## Si(100)-(2×1), with one Br on each dimer atom, one impact of a neutral 15 eV Ar atom, incident along the normal, aimed at a point 0.1 Å from the highest atom, which is Br, on a line that passes 0.10 Å from Br 2.1 Å above the top and 0.70 Å from Si at the top, slab at 0 K, depths below the host's highest atom, negative above it
r2SCAN molecular dynamics results
remark: one trajectory, not a mean
gain in potential energy (at 66 fs): 3.48 eV
gain in potential energy (at 107.1 fs): 6.52 eV
gain in potential energy (at 527.1 fs): 6.11 eV

## bare W(100) surface, one impact of a neutral 15 eV He atom, target at 0 K, bombarded at normal incidence, line of incidence 1.46 and 1.59 Å from two W atoms in the top surface plane, depth zero at the highest host atom, negative on the vacuum side
r2SCAN molecular dynamics results
remark: one trajectory, not a mean
gain in potential energy (at 17.8 fs): 13.25 eV
gain in potential energy (at 18.4 fs): 12.63 eV
gain in potential energy (at 37 fs): 8.36 eV
gain in potential energy (at 56.4 fs): 9.08 eV
gain in potential energy (at 70.9 fs): 5.31 eV
gain in potential energy (at 84.9 fs): 4.69 eV